DFT-PBEsol predicts that an Al3NiRu(100) slab in I4mm, No. 107 (6.1 Å film) has a work function of 4.05 eV.

DFT-PBE predicts that a neutral O vacancy defect in gaspéite (CNiO3) (30-atom cell) has a mean outward shift of the defect site's first shell of neighbours of -0.152 Å and a largest shift of a host atom of 0.154 Å.

HSE06@PBE predicts that a CdHgS2(100) slab in Pca2_1, No. 29 (10.8 Å film) has an ionization energy of 6.41 eV.

EAM (force field) predicts that AlMoW2 in Imm2, No. 44 has a shear modulus (Hill average) of 91.61 GPa, a Young's modulus (Hill average) of 243.3 GPa, a highest zone-centre vibration of the computed cell of 323.6 cm⁻¹, an energy of mixing from Mo3Al and W3Al in the Immm structure of 4.944 meV/atom, a Poisson's ratio (Hill average) of 0.328 and a longitudinal speed of sound in a polycrystal of 5.355 km/s.

DFT-PBE predicts that a rock-salt FK(001) slab (16.3 Å film) has an ionization energy of 5.98 eV. Experiment gives FK (Fm-3m) an ionisation energy of 10.44 eV (photoelectric threshold).

PET-OMat-S (machine-learned potential) predicts that Ru2SSb2Te in P2_1, No. 4 has a lowest optical phonon at the zone centre (negative if imaginary) of 86.33 cm⁻¹.

DFT-PBE predicts that a C2SiTa(11-20) slab in R3m, No. 160 (4.8 Å film) has a work function of 4.43 eV.

vdW-DF-cx gives In substituting for W in WVS4 in P-6m2 (1 in 4) a density of states within about 0.4 eV of the Fermi level of 0.554 states/eV per atom, a spin polarisation near the Fermi level of -14.26 %, a net spin moment of the cell of 2.718 μB and a largest spin moment on one atom of 0.715 μB.

PBE+D3 predicts that AlGaTe2 in P3m1, No. 156 has a mean electron effective mass of 0.36 m_e.

DFT-PBEsol predicts that a neutral Si vacancy defect (site 1 of 2) in O8Si3Ti in P2/m, No. 10 (48-atom cell) (remark: doubtful: the moment doesn't fit the electron count, so bands are partly filled on this k-mesh) has a net spin moment of the cell of 2.768 μB and a largest spin moment on one atom of 0.280 μB.

DFT-PBE gives a (110) slab of AlTa (about 12 Å thick ({100} on the underlying cubic axes), with Si for the outermost Al) a density of states within about 0.2 eV of the Fermi level of 0.556 states/eV per atom.

rSCAN predicts that Sn2SiGeO8 in Immm has a mean electron effective mass of 0.27 m_e.